amorphous TiO2 surface with an OH density of 4.1 nm⁻², H2 adsorbed on a full inhibitor layer of acetylacetone (enol) (bound by Hacac + OH* → C5H7O2* + H2O; 2.0 per nm²), in-plane cell area 1.46 nm², pressure of the gas 10 Pa by transition-state theory on ωB97M-V//r²SCAN+rVV10 (remark: r2SCAN+rVV10 missed its lab check on layers' densities and losses; one patch of a glass that a learned potential made) → log₁₀ of the equilibrium fractional surface coverage of the undissociated molecule at 250 °C, reactions excluded -7.5
low-density SiO2 glass, one HF molecule, site of lowest insertion energy in one supercell, nearest atom of the unperturbed glass 2.65 Å from its center, tightest contact H–O 1.71 Å, thermal motion neglected by r²SCAN+rVV10 (remark: the glass is a bond-switching model) → harmonic vibrational frequency of the guest's highest mode with the glass atoms frozen 3590 cm-1, rigid-host harmonic frequency ω of guest mode 2 (in descending order of frequency) 750 cm-1, 3rd highest harmonic vibrational wavenumber of the guest in the rigid glass 630 cm-1, ω_harm of the guest (4th highest mode, fixed host) 190 cm-1, ω_harm of the guest (5th highest mode, fixed host) 80 cm-1, ω_harm of the guest (6th highest mode, fixed host) 60 cm-1
OH⁻-mediated Sc–O bond scission in the Sc2O3 model cluster Sc(OH)F(H2O)-OSc(OH)2(H2O) in water, 3 more waters included explicitly, 1 mol dm⁻³ etchant, proceeds by hydrolysis by ωB97M-V/C-PCM//B3LYP-D4 (remark: this method missed its lab check; the metal has fewer neighbors than in many solids, so may react far more easily than its film; the metal may hold too few waters; ωB97M-V's barriers on metals are below measured ones; forms with a further bridge, which can be much lower, were left out) → Gibbs free energy of activation ΔG‡ at 25 °C for the greatest climb from the reactants or any previously reached minimum 48.4 kJ mol⁻¹, log10 of the reaction rate per bond in 1/s from the Eyring equation at 25 °C with 1 M etchant 4.3
low-density a-InGaZnO4 model with ρ = 5.53 g·cm⁻³, O atom (bonded to 2 In, 1 Ga and 1 Zn; 3.73 Å from the defect) (the higher in shift of 2 such) at interstitial H (charge +1; as a hydroxyl; nearest metals Zn at 2.3 Å, Zn at 2.4 Å, In at 2.5 Å, Ga at 2.7 Å and Ga at 3.4 Å) by r2SCAN (remark: not checked against measurements; a learned potential made the glass; without the cell's charged background, about 0.2 eV higher per unit of positive charge; with the core hole its sign may differ) → initial-state oxygen 1s core-electron binding energy minus its mean value in the film without defects 0.36 eV, initial-state O 1s core-level binding energy shift relative to the same atom in the defect-free structure 0.21 eV
RuAl (space group Pm-3m), in compression along [110], other stresses relaxed by PBEsol (remark: not checked against measurements; in r2SCAN an instability sets in before the peak) → first-peak true compressive stress of the perfect crystal 36.4 GPa, compressive strain (L_0 − L)/L_0 at the stress peak 14 %
(001) face of bare monoclinic HfO2, ordered monolayer of the phosphonic acid C6H7O3P (R-PO(OH)2 → RPO3H* + H*, R = phenyl, H* on a surface anion) by BEEF-vdW on rev-vdW-DF2 geometries (remark: not checked against measurements; a small difference, which magnifies errors; at one density or more, includes a rearrangement of the surface; at one density or more, protons moved, so the layer isn't quite the equation's product) → reaction energy ΔE_r per molecule inserted into the monolayer (from 2.53 to 3.79 molecules/nm², negative if downhill) -2.0 eV
GaP, Ge_P, q = -1, defect density 1×10²⁰ cm⁻³, without phonon-carrier scattering by r²SCAN + T-matrix and Boltzmann transport (remark: this method missed its lab check on dopants that give free carriers) → lattice thermal conductivity κ_L at 300 K in the mass-only approximation for defect scattering 74.1 W/mK
MgAg2In (space group No. 225) by PBEsol (remark: not checked against measurements; the lattice has imaginary phonons at 295 K in one or more functionals) → electron-phonon coupling parameter 0.331, transport EPC constant λ_tr 0.346, logarithmically averaged phonon energy ħω_log 6.63 meV